{"formula": "CrMo₂W₂N₅", "sg": "P3m1", "case": "at 5 gigapascals", "xc": "DFT (r2SCAN)", "V/N [Å^3/atom]": 9.7}
{"formula": "CH4N2O", "sg": "Pnma", "xc": "G0W0+BSE", "Eb^exc of the direct-exciton ground state [eV]": 2.671, "EX (lowest bright state) [eV]": 6.645, "refractive index n at 589 nm with electron-hole interaction": 1.605}
{"formula": "Rb₂SiSb₂", "sg": "Ibam", "xc": "hybrid DFT (HSE06)", "calculated Eg [eV]": 1.18}
{"formula": "ZnCd₄SeTe₄", "sg": "Cm", "xc": "DFT (r2SCAN)", "bulk elastic modulus [GPa]": 44}